Calculations on monoclinic TiAl<sub>4</sub> (C2/m, #12) with GGA-PBE yield a density of states within about 0.2 eV of the Fermi level of 0.499 states/eV per atom.
With revTPSS, we obtain for the (001) surface of Pb3SSe2 (Immm) (6.4 Å film) a work function of 4.44 eV.
With GGA-PBEsol, we obtain for a (110)-oriented surface of monoclinic TiMoSi<sub>2</sub> (P2<sub>1</sub>/m, #11) (film thickness 9.2 Å) a surface energy of 2.22 J/m2.
Calculations on Zn<sub>Ga</sub> in monoclinic InGaO<sub>3</sub> (on 1 of 6 sublattice sites) with HSE06+D4 yield a computed widest gap near the Fermi level of 2.185 eV, a computed gap between filled and empty levels of 0.338 eV, a net spin moment of the cell of 1 μB and a largest spin moment on one atom of 0.316 μB. Experimentally, undoped InGaO3 (β-Ga2O3 type, C2/m) has a band gap of 3.3 eV (approximate).